Simulation summary

When I on C's site in 3C-SiC [F-43m] (charge +1, no free-carrier scattering, 1e20 defects/cm³) is calculated with r2SCAN + T-matrix and Boltzmann transport (remark: this method missed its lab check on dopants that give free carriers), the mode-averaged phonon scattering rate at 2 THz due solely to defect-induced mass disorder is 1.5 ns⁻¹, the mode-averaged phonon scattering rate at 3 THz due solely to defect-induced mass disorder is 13 ns⁻¹, the mode-averaged phonon scattering rate at 4 THz due solely to defect-induced mass disorder is 110 ns⁻¹, the mode-averaged phonon scattering rate at 6 THz due solely to defect-induced mass disorder is 270 ns⁻¹, the mode-averaged phonon scattering rate at 8 THz due solely to defect-induced mass disorder is 79 ns⁻¹ and the mode-averaged phonon scattering rate at 12 THz due solely to defect-induced mass disorder is 75 ns⁻¹.

We ran r2SCAN + T-matrix and Boltzmann transport on N on O's site in wurtzite ZnO [P63mc] (charge +1, 2 unpaired electrons, no free-carrier scattering, 1e20 defects/cm³) (remark: this method missed its lab check on dopants that give free carriers; leaves out scattering by the defect's spin or reorientation; sensitive to a small gap between the defect's levels) and found that its mode-averaged phonon scattering rate at 1.5 THz due solely to defect-induced mass disorder is 0.00073 ns⁻¹, its mode-averaged phonon scattering rate at 2 THz due solely to defect-induced mass disorder is 0.0022 ns⁻¹, its mode-averaged phonon scattering rate at 3 THz due solely to defect-induced mass disorder is 0.018 ns⁻¹ and its mode-averaged phonon scattering rate at 4 THz due solely to defect-induced mass disorder is 0.016 ns⁻¹.